Computed values

hexagonal SrAgBi (space group P6_3/mmc), (10-12)-oriented surface by r²SCAN+rVV10 → surface energy 0.72 J/m²
Zr2CBr2 MXene by r²SCAN → net magnetic moment μ 0.00 Bohr magnetons per atom
kesterite-type Cu2ZnSiTe4, neutral missing Cu atom (v_Cu) by r²SCAN → net magnetic moment of the vacancy supercell relative to the pristine supercell 0.00 μ_B
Y3Co2Al9 (space group Immm) by r²SCAN → bulk elastic modulus 93 GPa
orthorhombic PrAgCd (space group Pnma), spin-restricted by r²SCAN → density 8.09 g cm⁻³, electronic density of states at the Fermi level N(E_F) 0.581 per eV per atom
orthorhombic LaInS3 (space group Pnma) by r²SCAN → modulus of rigidity 39 GPa, Young modulus 101 GPa
tetragonal Ag2HgSiTe4 (space group I-42m) by a search for surface states (r²SCAN+rVV10) (remark: may differ on a face or cut of like energy; a narrow gap among heavy atoms, without spin-orbit coupling) → calculated band gap narrowing due to unoccupied surface states 0.00 eV, calculated extent of occupied surface states into the band gap 0.00 eV, calculated portion of the bandgap spanned by surface states 0.00 eV
HfZr2N (space group Cmc21) by LDA → density 9.20 g cm⁻³, signed distance to the hull of all other phases (positive above) 26 meV/atom, electronic density of states at the Fermi level N(E_F) 0.73 per eV per atom
Y2C (space group R-3m), (10-17) surface by LDA → surface energy 1.11 J/m²
tetragonal Be15MoO16 (space group I-42m) by r²SCAN → density 3.44 g cm⁻³, crystal binding energy relative to isolated atoms 6.05 eV per atom
orthorhombic Cs2SmF5 (space group Pnma) by r²SCAN (remark: 4f moments left out) → net magnetic moment μ 0.00 Bohr magnetons per atom
orthorhombic MgZr2N3 (space group Pnma), S at an interstitial site (S_i) by r²SCAN (remark: with one N atom pushed out of its site) → relaxation volume of one S interstitial 18.4 Å3
tetragonal Tb4SiSe3 (space group I4/mmm) by r²SCAN → bulk elastic modulus 81 GPa
tetragonal Sr7PbBi2O2 (space group I4/mmm), spin-restricted by r²SCAN+rVV10 → volume per atom 29.5 Å^3/atom
cubic Li2Co3NbO8 (space group P4_332), neutral missing O atom (v_O) by r²SCAN+rVV10 → net magnetic moment of the vacancy supercell relative to the pristine supercell 0.00 μ_B
cubic Li2MgGe (space group F-43m) by r²SCAN+rVV10 → density 2.82 g cm⁻³, signed distance to the hull of all other phases (positive above) 18 meV/atom, crystal binding energy relative to isolated atoms 2.65 eV per atom